Simulation summary

RPBE//rev-vdW-DF2 gives the bond scission of adsorbed CHCHCCHO that gives CHCHCCO* and H* on rhodium (100) a transition-state energy relative to the adsorbed reactant of 0.54 eV.
HISS gives O vacancy with 2 added H atoms near the amorphous La2O3/amorphous SiO2 interface (1.6 Å into the a-SiO2 from interface 1) (remark: one site in one model; shallow levels aren't counted; the passivant doesn't stay bonded at the defect; the defect moves or rebonds away from this site; its depth differs with its charge) an equilibrium charge state for EF = E_VBM of a-La2O3 of 4 e and a stable charge q with the Fermi energy at the amorphous La2O3 conduction-band edge of 0.00 e.
BEEF-vdW on rev-vdW-DF2 geometries gives an ordered monolayer of the phosphonic acid C11H23O3P (R-PO(OH)2 → RPO3H* + ½ H2, R = undec-10-enyl) on pristine Ni(111) (packing density 4.81 molecules/nm², 1 per supercell) (remark: this kind of calculation missed its lab check; such changes were mostly too negative) a ΔWF upon coating of -0.74 eV.
r2SCAN+rVV10 predicts that the band of the bend of H bonded to two Si (mixed with the bend of SiH bonded to two Ge; the higher in wavenumber of 2 such; one mode per cell) at the reacting site after the step Cl* + H* → HCl(g) (with both atoms from the first of two neighbouring top atoms that aren't dimerised (SiH-Cl and SiH-H); each site atom also has an outer H) on otherwise H-covered Ge(001)-2×1, with its top layer of Si (2.6 nm² supercell) (remark: not checked against measurements; the product may have lower forms) has an IR intensity per cell from the dynamic dipole normal to the surface of 1.8 km/mol.
r2SCAN+rVV10 on rescaled PBEsol geometries predicts that a NTi(112) slab [Fm-3m, cubic] (unreconstructed, vicinal to Ti-terminated (111), lowest-energy step-edge termination (PBEsol, midway chemical potentials), least-coordinated atom N with 3 neighbours, 1.3 excess N atoms per period relative to bulk and terraces) (remark: not checked against measurements; run without spin, though a magnetic state lies lower) has a work function of 4.01 eV. In experiments on NTi (Fm-3m), the work function is 4.5 eV.
G0W0@ωB97X-D3(BJ)//ωB97X-D3(BJ) predicts that gaseous SiMe3(iPr) (name: isopropyltrimethylsilane) has a binding energy of occupied level 1, counted from the highest, with levels of like energy grouped of 9.9 eV, a binding energy of occupied level 2, counted from the highest, with levels of like energy grouped of 10.8 eV, a binding energy of occupied level 3, counted from the highest, with levels of like energy grouped of 12.1 eV, a binding energy of occupied level 4, counted from the highest, with levels of like energy grouped of 12.1 eV, a binding energy of occupied level 5, counted from the highest, with levels of like energy grouped of 13.5 eV and a binding energy of occupied level 6, counted from the highest, with levels of like energy grouped of 13.9 eV.
HISS predicts that a near-interface H_i at the GaN(0001)/HfO2 interface (a-HfO2 on Ga-face GaN(0001), interface 1, 1.0 Å into the a-HfO2, 1 O neighbours for q = +1, 2 Hf for q = -1) (remark: one site in one model; one charge is only metastable; the H stays a proton, with its electrons on the stack's own atoms; the same calculation in HSE06 missed its lab check) has a (+1/0) charge transition level above the VBM of GaN of 4.37 eV.
binary-encounter-Bethe (BEB) theory on G0W0 levels//ωB97X-D3(BJ) predicts that gaseous SiI3 (name: triiodosilyl radical) (remark: not checked against measurements) has a 70 eV total electron ionisation (EI) cross-section of 19.7 Å², a 100 eV total electron ionisation (EI) cross-section of 17.8 Å², a 200 eV total electron ionisation (EI) cross-section of 12.7 Å², a 500 eV total electron ionisation (EI) cross-section of 6.86 Å² and a 1000 eV total electron ionisation (EI) cross-section of 4.02 Å².
HSE06 on r2SCAN geometries predicts that a Ga atom (bonded to 4 O at 1.85 to 1.87 Å) in amorphous In-Ga mixed oxide with a molar In-to-Ga ratio of 1:1 (defect-free, melt-quenched sample 5) (remark: such values missed their lab check; a learned potential made the glass; the sign means little, as η is near 1) has a ⁷¹Ga quadrupolar coupling constant C_Q of -10.9 MHz.
G0W0@ωB97X-D3(BJ)//ωB97X-D3(BJ) predicts that gaseous CH2FBr (name: bromofluoromethane) has a binding energy of occupied level 7, counted from the highest, with levels of like energy grouped of 18.3 eV.
rev-vdW-DF2//r2SCAN+rVV10 predicts that the removal of one surface atom as LaBr3(g) on Br-substituted hydroxylated hexagonal La2O3(0001) (rearranged OH termination, 10.0 OH replaced per nm²) (surface unit cell of 1.20 nm²) (remark: not checked against measurements; a rebuilt layer, which a real surface needn't reach; an upper bound) has a removal energy at the easiest site found, with any ligands taken from the surface of 5.65 eV.
PBEsol gives diffusion of rhenium atoms along the Σ9 coincidence-site-lattice symmetric tilt boundary (221)[1-10] in fcc iridium (remark: the same calculation in r2SCAN missed its lab check) an Em of the substitutional Re–Ir vacancy pair along [1-10] of 2.00 eV, an Em of the substitutional Re–Ir vacancy pair along [11-4] of 2.00 eV, an energy barrier for Re interstitial or interstitialcy migration along [1-10] of 1.81 eV and an energy barrier for Re interstitial or interstitialcy migration along [11-4] of 2.17 eV.
ωB97M-V/C-PCM//B3LYP-D4 predicts that the aqueous cleavage of the Si-C bond of Si(OH)F2-CH3 (a cluster model of a low-k organosilicate) by two HF (3 further explicit waters, etchant at 1 mol/L, its parts already together, associative path) (remark: this method missed its lab check) has a reactant-complex free energy at 25 °C, referenced to the free reactants of 35.4 kJ/mol, a ΔG of the adduct intermediate with respect to the separate reactants at 25 °C of 58.7 kJ/mol, a Gibbs free energy of TS2 (Si–C bond cleavage with 3 H transfers) relative to the separated reactants at 25 °C of 146.8 kJ/mol and a G_rel of the product complex (25 °C, reference: infinitely separated reactants) of -80.3 kJ/mol.
LAK on r2SCAN geometries predicts that In2O3 (Ia-3) with Ti on 1.56% of the In sites (4.8×10²⁰ cm⁻³) (periodic array of neutral dopants, site beside 6 O, at the undoped r2SCAN lattice, site symmetry 2, no spin-orbit coupling) (remark: the same calculation in HSE06 missed its lab check; another form is close in energy, and other methods may prefer it) has an EF − E_VBM of 2.746 eV, an absorption-edge blueshift of 0.838 eV, an optical (conductivity) effective mass of electrons of 0.344 mₑ and an unscreened plasma frequency of 1.38 eV.
PBEsol on r2SCAN+rVV10 geometries gives a T-phase (P42/nmc) ZrO2 (001) film with 6 layers of metal ions and vacuum on both sides (hkl in the 3.6 × 3.6 × 5.2 Å cell setting, 2 HCl/26 Å² adsorbed on each face) (remark: not checked against measurements; the bare film is only metastable) an E_ads per HCl on the clean slab (negative if exothermic) of -1.253 eV.
DD-r2SCAN gives Ca on Al's site next to Mg on Al's site in wurtzite AlN [P63mc] (in its lowest form at each charge) (remark: the spin is unsure; not checked against measurements) a P_min (q = 0), lowest principal value of the elastic dipole tensor Pij (P > 0 for expansion) of 17.9 eV, a middle principal value of the elastic dipole tensor Pij at q = 0 (positive = expands the crystal) of 25.9 eV and an elastic dipole tensor, max. principal value (q = 0, > 0 for expansion) of 26.5 eV.